Calculated properties

At the r2SCAN+rVV10 level, the band of the twist of CH2 bonded to C and O (3 modes per cell) at the reacting site after the step O-H* + Si(OEt)4 → O-Si(OEt)3* + EtOH on a-InGaZnO4 with 6.9 surface OH sites per nm² (cell area 1.2 nm²) (remark: not checked against measurements; one small patch, and a learned potential made the glass; the product may have lower forms) shows an IR intensity per cell from the dynamic dipole normal to the surface of 0.5 km/mol.
According to HSE06, Cr at the Ti position (Cr(Ti)) in rutile titanium dioxide [P42/mnm] (charge 0, spin 1, about C2 symmetry, nucleus: Ti with 6 O at 1.92 to 2.05 Å, 3.52 Å from the atom with the most spin, mean of 4 alike) has a Voronoi atomic spin population ρ of 0.007 electrons and an atomic d spin population ρ_d (PAW sphere) of 0.007 electrons.
At the G0W0@r2SCAN + r2SCAN relaxation energies level, interstitial Mo (Mo(i)) in rutile germanium dioxide (remark: a lower state may be missing; less sure for a partly filled d or f shell; an unsure finite-size correction; the host's gap may be too narrow; not converged with the cell's size; not checked against measurements) shows a trap level E_t − E_v (6+/5+) of 0.45 eV.
At the GGA-PBEsol level, Sr-doped t-HfO2 (P42/nmc) with 3.12% cation substitution, 1.56% charge-compensating and 3.12% uncompensated O vacancies per O site (fully relaxed, single Hf31SrO61 SQS) (remark: not checked against measurements; the tetragonal cell is distorted, and is tetragonal only on average) shows a mean high-frequency relative permittivity of 5.53.
According to GGA-PBEsol, the band of the bend of CH bonded to two C and Ru (mixed with the Si-O stretch of OH bonded to Ru and Si; the 5th highest in wavenumber of 5 such; 6 modes per cell) at the reacting site after the step O-H* + RuCp2 → O-Ru(C5H5)* + CpH on alpha-cristobalite SiO2 (101) surface carrying 4.9 × 10¹⁴ single silanols/cm² (cell area 1.6 nm²) (remark: such values missed their lab check in r2SCAN+rVV10; the product may have lower forms) has an intensity-weighted ⟨ν̃_harm⟩ of 819 cm^-1.
At the BEEF-vdW on rescaled rev-vdW-DF2 geometries level, substitutional Cu at the Ti site 5.1 Å below the Si/Ti-terminated Ti5Si3(0001) surface (remark: the same calculation in rev-vdW-DF2 missed its lab check on pure metals) shows a substitution energy of Cu for Ti relative to bulk Cu and bulk Ti of 1.87 eV.
According to HSE06 on r2SCAN geometries, a Zn atom (with a share of the trapped electrons; neighbours O at 2.02, 2.02 and 2.03 Å; nearest metal Ga at 2.43 Å; 2.66 Å from the defect) at interstitial H (charge -1; as a hydroxyl; nearest metals Ga at 2.3 Å, Ga at 2.4 Å, Ga at 2.6 Å, Zn at 2.7 Å and Ga at 3.1 Å) in amorphous oxide of Ga and Zn in the atomic ratio 5:1 (remark: such values missed their lab check; a learned potential made the glass; metals trap two of the electrons) has a ⁶⁷Zn quadrupole coupling constant (C_Q) of -22.2 MHz and an asymmetry η_Q of the quadrupole coupling tensor of 0.19.
At the CCSD(T) with measured sublimation enthalpies level, the reaction MoOCl4(g) + 4/7 (CH3)2NNH2(g) → Mo(s) + 4/7 HCN(g) + 4/7 CO(g) + 2/7 N2(g) + 3/14 O2(g) + 4 HCl(g) shows a ΔH_298K for the reaction of 1.26 eV.
According to optB88-vdW//rev-vdW-DF2, bond scission in SiH3Cl* yielding SiH2Cl* + H* on Si-terminated NbSi2(10-12) after adsorption of an additional 13.7 Si atoms nm⁻² (surface cell area 1.53 nm²) (remark: the same calculation in rev-vdW-DF2 missed its lab check on clean surfaces' barriers; the layer has a lower arrangement that the search missed; it binds differently on the clean surface) has a difference in gas-referenced transition-state energy between the covered and clean surfaces (covered − clean) of 1.00 eV.
According to r2SCAN+rVV10, a gain peak (mostly the O-H stretch of hydrogen-bonded OH bonded to two Hf) in the infrared difference spectrum (after less before, reacting groups only, field normal to the surface, 20 cm-1 line width) of the step O-H* + RuCp2 → O-Ru(C5H5)* + CpH on hydroxylated m-HfO2(-111) surface (OH coverage: 2.3 nm⁻² terminal, 2.3 nm⁻² bridging) (cell area 1.3 nm²) (remark: not checked against measurements; the product may have lower forms) has an integrated absorption intensity A gained per cell, as for one IR line of equal height of 20 km/mol.
According to HSE06 ΔSCF on r2SCAN+rVV10 geometries, a C atom (in C5H2F6O2; bonded to O and 2 C, and to Si of the surface) of reacted hexafluoroacetylacetone (enol) (inserted into a surface Si-Si bond) on (NH2 + H)/Si(100)-(2×1) (one pair per dimer, all NH2 on one side of the row) (θ = 0.85 nm⁻²) (remark: not checked against measurements; other products may be lower) has a C 1s core-electron binding energy (CEBE) shift relative to C attached to O and 2 C in hexafluoroacetylacetone vapor, with heavy neighbors 1.23, 1.43 and 1.54 Å away of -3.54 eV.
According to r2SCAN on HSE06 geometries, the Ti–Zr complex (Ti(Al)–Zr(Al)) in wurtzite aluminum nitride [P63mc] (charge +1, spin 1/2, about Cs symmetry, nucleus: N with 3 Al at 1.88 to 1.93 Å, 1 Ti at 2.05 Å and 1 Zr at 2.87 Å, 2.05 Å from the atom with the most spin) has a C_Q(¹⁴N) of -0.57 MHz and a Voronoi atomic spin population ρ of 0.043 electrons.
According to r2SCAN+rVV10, the band of the Al-O stretch of OH bonded to Al (mixed with the motion of the slab's own bonds; the higher in wavenumber of 2 such; one mode per cell) at the reacting site before the step O-H* + HfCl4 → O-HfCl3* + HCl on a-Al2O3 with 7.2 surface OH sites per nm² (cell area 1.1 nm²) (remark: not checked against measurements; one small patch, and a learned potential made the glass; other bonds also changed, which the equation doesn't show) has an IR intensity per cell from the dynamic dipole normal to the surface of 48 km/mol.
At the rev-vdW-DF2 level, the reaction SiH2I2* → SiH2I* + I* on Si-terminated tetragonal MoSi2(112) precovered with 1.8 C6H6 per nm² (surface cell area 1.65 nm²) (remark: this method missed its lab check on clean surfaces' barriers; the clean surface's cell may differ in width) shows a difference in gas-referenced transition-state energy between the covered and clean surfaces (covered − clean) of 0.09 eV.
According to RPBE on r2SCAN geometries, Sc at the Ta position (Sc(Ta)) in tantalum disilicide [P6222] (Δμ_i ≤ 0 and vacancy E_f ≥ 0 as the only bounds on the rich limits, no limits from other compounds) (remark: not checked against measurements) has a solution energy of Sc under Ta-rich conditions, relative to bulk Sc of 0.16 eV and a solution energy of Sc under Si-rich conditions, relative to bulk Sc of -1.17 eV.
At the HSE06-D3//r2SCAN+rVV10 level, AlMe2(OiPr) adsorbed on hydroxylated wurtzite ZnO(0001), with 5.6 bridging OH per nm² (associative (non-dissociative) adsorption at 0.92 nm⁻²) (remark: not checked against measurements; the slab has an unscreened polarization field; counts from the monomer, though the vapour can be largely dimers; a bond of the surface opens) shows an electronic adsorption energy ΔE_ads, exothermic negative of -3.10 eV.
At the HSE06 level, the In–Mn complex (In(Ga)–Mn(Ga)) in alpha-gallium nitride (charge +2, spin 1, about C1 symmetry, nucleus: Ga with 4 N at 1.92 to 2.03 Å, 3.19 Å from the atom with the most spin) (remark: the isotropic part lacks core polarization) shows a ⁶⁹Ga principal hyperfine coupling constant (smallest in magnitude) of 23.3 MHz, a ⁶⁹Ga A-tensor eigenvalue of intermediate magnitude of 23.6 MHz and a largest-magnitude principal value of the ⁶⁹Ga hyperfine tensor of 28.7 MHz.
According to RPBE//r2SCAN+rVV10, the etch step (*Si)Si(OH)3 + H2O(g) → *SiH + Si(OH)4(g) (H2O breaking the last Si-Si back bond; once the site has reacted with 2 H2O) on Si0.5Ge0.5(100)-(2×1), with one H on each dimer atom (at the Si that starts bonded to O at 1.63, O at 1.64, O at 1.64 and Si at 2.35 Å, whose 2.35 Å bond breaks, 1.22 nm² cell) (remark: not checked against measurements; may include the relief of strain in an etched pit; one random arrangement of the alloy) has an E(separated products) − E(separated reactants) of -1.52 eV, a relative energy of the adsorbed product state (separated reactants = 0) of -1.25 eV and a desorption energy of the gas-phase product of -0.27 eV.
According to HSE06, the Be–Fe complex (Be(Ga)–Fe(Ga)) in monoclinic gallium oxide (charge -1, spin 5/2, on the Ga site with 4 O at a mean 1.84 Å and the Ga site with 6 O at a mean 2.00 Å, about C1 symmetry, nucleus: Be with 4 O at 1.65 to 1.81 Å, part of the defect, 3.17 Å from the atom with the most spin) has an A_iso(⁹Be) of -0.29 MHz, an axial component b of the beryllium-9 hyperfine tensor (A∥ = A_iso + 2b) of -0.37 MHz, a ⁹Be nuclear quadrupolar coupling constant C_Q of 0.36 MHz, an asymmetry of the EFG tensor of 0.47, a Voronoi atomic spin population ρ of 0.007 electrons and a site-projected net spin of s character (PAW sphere) of 0.001 electrons.
At the optB88-vdW//rev-vdW-DF2 level, H atom transfer from adsorbed CH3CH2CH to the Al-terminated Ni2Al3(10-11) surface, leaving CH3CH2C* (remark: the same calculation in rev-vdW-DF2 missed its lab check) shows an activation energy (E_a) relative to the adsorbed reactant state of 1.37 eV.
According to LAK with a full core hole on r2SCAN geometries, an O atom (neighbours Zn at 1.91 Å (which has 3 O), Zn at 1.98 Å (4 O), Zn at 2.05 Å (4 O), In at 2.27 Å (5 O); 1.65 Å from the defect) at an O vacancy (charge +2; the missing O was bonded to 4 Zn; nearest metals Zn at 1.9 Å, Zn at 2.2 Å, Zn at 2.5 Å, Zn at 2.5 Å and Zn at 3.3 Å) in amorphous oxide of In and Zn in the atomic ratio 1:5 (remark: such values missed their lab check; a learned potential made the glass) has an O K-edge absorption onset shift relative to the same atom without the defect of 0.22 eV and a centre-of-gravity shift of the O K-edge absorption spectrum with respect to the same atom in the defect-free cell of -0.32 eV.
According to r2SCAN ΔSCF on r2SCAN+rVV10 geometries, a Ge atom (in Cl2Ge; bonded to 2 Cl, and to Ge of the surface) of reacted GeCl4 (split into Cl2Ge (on Ge) and 2 × Cl (on Ge)) on pristine p(2×2)-reconstructed Ge(100) with buckled dimers (θ = 0.78 nm⁻²) (remark: not checked against measurements; a 3p hole stands in for the 3d one; other products may be lower) has a Ge 3d5/2 BE shift, initial-state part (reference: Ge bonded to 4 Cl in gas-phase GeCl4) of -1.84 eV.
According to rev-vdW-DF2 with spin-orbit coupling, a 5-layer stack of MoSe2 in AbA CaC BcB CaC AbA stacking (sites lettered from the bottom, anions in capitals) (remark: not checked against measurements) has a VBM at Γ relative to the vacuum level above of -5.270 eV, a fraction of the VBM state localized on layer 1 from the bottom of 9 %, a fraction of the VBM state localized on layer 2 from the bottom of 27 %, a fraction of the VBM state localized on layer 3 from the bottom of 28 %, a fraction of the VBM state localized on layer 4 from the bottom of 27 % and a fraction of the VBM state localized on layer 5 from the bottom of 9 %.
According to r²SCAN, the amorphous oxide of Ga and Zn in the atomic ratio 1:1 (pristine) (remark: such values missed their lab check; a learned potential made the glass) has a mean size of the quadrupole coupling C_Q of ⁶⁷Zn, highest of 8 quenched samples of 23.5 MHz, a 1σ inter-sample scatter of the mean ⁶⁷Zn NQCC magnitude, C_Q, over 8 quenched models of 1.2 MHz, a mean size of the quadrupole coupling C_Q of ⁷¹Ga, mean over 8 quenched samples of 15.8 MHz, a mean size of the quadrupole coupling C_Q of ⁷¹Ga, lowest of 8 quenched samples of 13.9 MHz, a gallium-71 mean absolute C_Q (max of 8 quenched samples) of 16.8 MHz and a sample-to-sample 1σ of the mean ⁷¹Ga quadrupolar coupling strength C_Q, 8 quenched samples of 0.9 MHz.